Calculated properties

We ran transition-state theory on rev-vdW-DF2//r²SCAN+rVV10 on the reaction O-H* + SiHCl3 → O-SiHCl2* + HCl on a-Si2N2O surface with 1.7 NH2 nm⁻², 3.4 OH nm⁻² and 3.4 NH nm⁻² (1.18 nm² slab cell, gas phase at 10 Pa) (remark: this method missed its lab check on sticking probabilities; includes a surface proton's move; its edge-sharing tetrahedra may be unusually reactive; one patch of a glass that a learned potential made; the adsorbed by-product has given its proton to another atom; the slab has a lower form) and found that its log10 of the net rate per site in s⁻¹ at 150 °C, ignoring competing reactions is 0.6, its log10 of the net rate per site in s⁻¹ at 250 °C, ignoring competing reactions is 0.1, its log10 of the net rate per site in s⁻¹ at 350 °C, ignoring competing reactions is -0.1 and its log10 of the net rate per site in s⁻¹ at 450 °C, ignoring competing reactions is -0.3.

When the reaction O-H* + Mo(NtBu)2(NMe2)2 → O-Mo(NtBu)2(NMe2)* + HNMe2 (Mo(NtBu)2(NMe2)2 = bis(tert-butylimido)bis(dimethylamido)molybdenum) at a full inhibitor layer of (dimethylamino)trimethylsilane (bound by SiMe3(NMe2) + H* → SiC3H9* + C2H7N; 2.8 per nm²), less one molecule per cell, on a-SiO2 with a surface OH coverage of 4.1 per nm² (1.45 nm² slab cell, gas phase at 10 Pa) is calculated with transition-state theory on rev-vdW-DF2//r²SCAN+rVV10 (remark: not checked against measurements; one patch of a glass that a learned potential made; the slab has a lower form; with estimated vibrations), the log10 of the net rate per site in s⁻¹ at 150 °C, ignoring competing reactions is -0.7, the log10 of the net rate per site in s⁻¹ at 250 °C, ignoring competing reactions is -1.5 and the log10 of the net rate per site in s⁻¹ at 350 °C, ignoring competing reactions is -2.0.

When the reaction Hf(OtBu)4 → C16H35HfO4* + H* (by C-H scission; Hf(OtBu)4 = tetrakis(tert-butoxo)hafnium) at a full inhibitor layer of pyridine (bound by pyridine → C5H4N* + ½ H2; 4.7 per nm²), less one molecule per cell, on bare (111) face of copper (1.48 nm² slab cell, gas phase at 10 Pa) is calculated with transition-state theory on r²SCAN+rVV10 (remark: not checked against measurements; assumes that the H is carried off; with estimated vibrations), the log10 of the net rate per site in s⁻¹ at 150 °C, ignoring competing reactions is -13.1, the log10 of the net rate per site in s⁻¹ at 250 °C, ignoring competing reactions is -11.6 and the log10 of the net rate per site in s⁻¹ at 350 °C, ignoring competing reactions is -10.6.

We ran transition-state theory on rev-vdW-DF2//r²SCAN+rVV10 on the reaction [C2H3O2]* + Ru(tmm)(CO)3 → [C2H3O2]Ru(tmm)(CO)2* + CO (Ru(tmm)(CO)3 = tricarbonyl(trimethylenemethane)ruthenium) at a full inhibitor layer of acetic acid (bound by AcOH + NH2* → C2H3O2* + NH3; 4.3 per nm²), less one molecule per cell, on amorphous Si3N4, surface groups: 4.3 NH2/nm² + 4.3 NH/nm² (1.16 nm² slab cell, gas phase at 10 Pa) (remark: not checked against measurements; an unconfirmed saddle; its edge-sharing tetrahedra may be unusually reactive; one patch of a glass that a learned potential made; the slab has a lower form; with estimated vibrations) and found that its log10 of the net rate per site in s⁻¹ at 150 °C, ignoring competing reactions is -14.6, its log10 of the net rate per site in s⁻¹ at 250 °C, ignoring competing reactions is -11.9 and its log10 of the net rate per site in s⁻¹ at 350 °C, ignoring competing reactions is -10.0.

We ran transition-state theory on r²SCAN+rVV10 on the reaction O-H* + Ru(EtCp)2 → O-Ru(EtCp)* + EtCpH (Ru(EtCp)2 = bis(ethylcyclopentadienyl)ruthenium) at a full inhibitor layer of acetic acid (bound by AcOH + OH* → C2H3O2* + H2O; 5.4 per nm²), less one molecule per cell, on a-Al2O3 with a surface OH coverage of 7.2 per nm² (1.11 nm² slab cell, gas phase at 10 Pa) (remark: not checked against measurements; from a constrained structure, not a true saddle; one patch of a glass that a learned potential made; the reference layer relaxed to a lower form; the slab has a lower form; with estimated vibrations) and found that its log10 of the net rate per site in s⁻¹ at 150 °C, ignoring competing reactions is -23.5, its log10 of the net rate per site in s⁻¹ at 250 °C, ignoring competing reactions is -19.5 and its log10 of the net rate per site in s⁻¹ at 350 °C, ignoring competing reactions is -16.7.

We ran transition-state theory on rev-vdW-DF2//r²SCAN+rVV10 on the reaction O-H* + SiMe2(NMe2)2 → O-SiMe2(NMe2)* + HNMe2 (SiMe2(NMe2)2 = bis(dimethylamino)dimethylsilane) on TiN(111) terminated by a full O overlayer where the next N plane would sit, with one H per three O (0.93 nm² slab cell, gas phase at 10 Pa) (remark: this method missed its lab check on sticking probabilities; from a constrained structure, not a true saddle; with estimated vibrations) and found that its log10 of the net rate per site in s⁻¹ at 150 °C, ignoring competing reactions is -7.3, its log10 of the net rate per site in s⁻¹ at 250 °C, ignoring competing reactions is -6.3, its log10 of the net rate per site in s⁻¹ at 350 °C, ignoring competing reactions is -5.5 and its log10 of the net rate per site in s⁻¹ at 450 °C, ignoring competing reactions is -4.9.

When the reaction O-H* + HfCl4 → O-HfCl3* + HCl at a full inhibitor layer of bis(dimethylamino)dimethylsilane (bound by SiMe2(NMe2)2 + H* → SiC4H12N* + C2H7N; 1.7 per nm²), less one molecule per cell, on a-HfO2 with a surface OH coverage of 6.7 per nm² (1.19 nm² slab cell, gas phase at 10 Pa) is calculated with transition-state theory on HSE06-D3(BJ)//r²SCAN+rVV10 (remark: not checked against measurements; from a constrained structure, not a true saddle; one patch of a glass that a learned potential made; the true top may be higher; with estimated vibrations), the log10 of the net rate per site in s⁻¹ at 150 °C, ignoring competing reactions is 2.3, the log10 of the net rate per site in s⁻¹ at 250 °C, ignoring competing reactions is 3.9 and the log10 of the net rate per site in s⁻¹ at 350 °C, ignoring competing reactions is 4.1.

When the reaction C3H9Si* + H2 → C3H10Si + H* at a full inhibitor layer of (dimethylamino)trimethylsilane (bound by SiMe3(NMe2) → SiC3H9* + C2H6N*; 1.3 per nm²) on bare TiSi2(001) in the C54 phase (1.57 nm² slab cell, gas phase at 10 Pa) is calculated with transition-state theory on rev-vdW-DF2//r²SCAN+rVV10 (remark: r2SCAN+rVV10 missed its lab check on layers' densities and losses; a higher saddle may lie on the way; the slab has a lower form), the log10 of the net rate per site in s⁻¹ at 150 °C, ignoring competing reactions is -0.3, the log10 of the net rate per site in s⁻¹ at 250 °C, ignoring competing reactions is 0.3, the log10 of the net rate per site in s⁻¹ at 350 °C, ignoring competing reactions is 0.6 and the log10 of the net rate per site in s⁻¹ at 450 °C, ignoring competing reactions is 0.8.

When the reaction O-[C6H11]* + MoCl5 → O-MoCl4* + [C6H11]Cl at a full inhibitor layer of 3-hexyne (bound by hexyne + H* → C6H11*; 2.7 per nm²) on amorphous MoO3 with 4.1 OH/nm² (model of the native oxide on Mo) (1.46 nm² slab cell, gas phase at 10 Pa) is calculated with transition-state theory on r²SCAN+rVV10 (remark: not checked against measurements; a structure isn't fully relaxed; from a constrained structure, not a true saddle; one patch of a glass that a learned potential made; with estimated vibrations), the log10 of the net rate per site in s⁻¹ at 250 °C, ignoring competing reactions is -20.0, the log10 of the net rate per site in s⁻¹ at 400 °C, ignoring competing reactions is -15.8 and the log10 of the net rate per site in s⁻¹ at 550 °C, ignoring competing reactions is -13.2.

When the reaction [C2H5O]* + Ru(EtCp)2 → EtCp* + [C2H5O]Ru(EtCp) (Ru(EtCp)2 = bis(ethylcyclopentadienyl)ruthenium) at a full inhibitor layer of ethanol (bound by EtOH → C2H5O* + ½ H2; 6.7 per nm²) on bare (110) face of tungsten (1.48 nm² slab cell, gas phase at 10 Pa) is calculated with transition-state theory on optB88-vdW//r²SCAN+rVV10 (remark: not checked against measurements; an inhibitor lifts off the surface, over an unknown barrier; from a constrained structure, not a true saddle; the final products' energy is unknown; with estimated vibrations), the log10 of the net rate per site in s⁻¹ at 150 °C, ignoring competing reactions is -53.1, the log10 of the net rate per site in s⁻¹ at 250 °C, ignoring competing reactions is -43.3 and the log10 of the net rate per site in s⁻¹ at 350 °C, ignoring competing reactions is -36.6.

When the reaction O-H* + HfCl4 → O-HfCl3* + HCl on 4H-SiC(0001), with one OH on each top Si atom (0.98 nm² cell, gas at 10 Pa) is calculated with transition-state theory on r²SCAN+rVV10 (remark: this method missed its lab check on sticking probabilities; an unconfirmed saddle; on the hexagonally stacked one of this polytype's two terraces; with estimated vibrations), the log10 of the net rate per site in s⁻¹ at 150 °C, ignoring competing reactions is 4.2, the log10 of the net rate per site in s⁻¹ at 250 °C, ignoring competing reactions is 4.1, the log10 of the net rate per site in s⁻¹ at 350 °C, ignoring competing reactions is 4.1 and the log10 of the net rate per site in s⁻¹ at 450 °C, ignoring competing reactions is 4.0.

We ran transition-state theory on optB88-vdW//r²SCAN+rVV10 on the reaction CoCp2 → C10H9Co* + H* (by C-H scission; CoCp2 = bis(cyclopentadienyl)cobalt) on bare (0001) face of cobalt (0.84 nm² slab cell, gas phase at 10 Pa) (remark: r2SCAN+rVV10 missed its lab check on sticking probabilities; assumes that the H is carried off; crowded by its periodic images; the adsorbed molecule has a nearly broken bond; with estimated vibrations) and found that its log10 of the net rate per site in s⁻¹ at 150 °C, ignoring competing reactions is 4.3, its log10 of the net rate per site in s⁻¹ at 250 °C, ignoring competing reactions is 4.2, its log10 of the net rate per site in s⁻¹ at 350 °C, ignoring competing reactions is 4.2 and its log10 of the net rate per site in s⁻¹ at 450 °C, ignoring competing reactions is 4.1.

We ran transition-state theory on optB88-vdW//r²SCAN+rVV10 on the reaction ZnEt2 → C4H9Zn* + H* (by C-H scission; ZnEt2 = diethylzinc) at a full inhibitor layer of (dimethylamino)trimethylsilane (bound by SiMe3(NMe2) → SiC5H14N* + ½ H2; 2.0 per nm²) on bare (110) face of molybdenum (1.54 nm² slab cell, gas phase at 10 Pa) (remark: not checked against measurements; an unconfirmed saddle; other bonds change too; the inhibitors move aside, over an unknown barrier; with estimated vibrations) and found that its log10 of the net rate per site in s⁻¹ at 150 °C, ignoring competing reactions is 4.3, its log10 of the net rate per site in s⁻¹ at 250 °C, ignoring competing reactions is 4.1 and its log10 of the net rate per site in s⁻¹ at 350 °C, ignoring competing reactions is 3.8.

We ran transition-state theory on rev-vdW-DF2//r²SCAN+rVV10 on the reaction O-H* + HfCl4 → O-HfCl3* + HCl on w-CoO(0001) with a bridging OH density of 5.7 × 10¹⁴ cm⁻² (Co native oxide model) (1.40 nm² slab cell, gas phase at 10 Pa) (remark: this method missed its lab check on sticking probabilities; includes a rearrangement of the surface; other bonds change too; the products lie above the transition state; the saddle covers only an earlier part of the step; the saddle covers only part of the step; this method nearly closes the oxide's gap; with estimated vibrations) and found that its log10 of the net rate per site in s⁻¹ at 150 °C, ignoring competing reactions is 2.6, its log10 of the net rate per site in s⁻¹ at 250 °C, ignoring competing reactions is 4.0, its log10 of the net rate per site in s⁻¹ at 350 °C, ignoring competing reactions is 4.1 and its log10 of the net rate per site in s⁻¹ at 450 °C, ignoring competing reactions is 4.0.

When the reaction Hf(NO3)4 → HfN4O12* (with its ring open) at a full inhibitor layer of aniline (bound by aniline → C6H6N* + ½ H2; 1.9 per nm²), less one molecule per cell, on bare (0001) face of ruthenium (1.57 nm² slab cell, gas phase at 10 Pa) is calculated with transition-state theory on optB88-vdW//r²SCAN+rVV10 (remark: not checked against measurements; from a constrained structure, not a true saddle; other bonds change too; with estimated vibrations), the log10 of the net rate per site in s⁻¹ at 150 °C, ignoring competing reactions is 4.1, the log10 of the net rate per site in s⁻¹ at 250 °C, ignoring competing reactions is 4.0 and the log10 of the net rate per site in s⁻¹ at 350 °C, ignoring competing reactions is 4.0.

When the reaction Ru(tmm)(CO)3 → Ru(tmm)(CO)2* + CO (Ru(tmm)(CO)3 = tricarbonyl(trimethylenemethane)ruthenium) at a full inhibitor layer of acetic acid (bound by AcOH + OH* → C2H3O2* + H2O; 3.8 per nm²), less one molecule per cell, on disordered RuO2/Ru(0001) with 3.8 OH nm⁻², a stand-in for ruthenium's native oxide (1.57 nm² slab cell, gas phase at 10 Pa) is calculated with transition-state theory on r²SCAN+rVV10 (remark: not checked against measurements; from a constrained structure, not a true saddle; one patch of a glass that a learned potential made; the reference layer relaxed to a lower form; the true top may be higher; with estimated vibrations), the log10 of the net rate per site in s⁻¹ at 150 °C, ignoring competing reactions is -7.6, the log10 of the net rate per site in s⁻¹ at 250 °C, ignoring competing reactions is -6.3 and the log10 of the net rate per site in s⁻¹ at 350 °C, ignoring competing reactions is -5.4.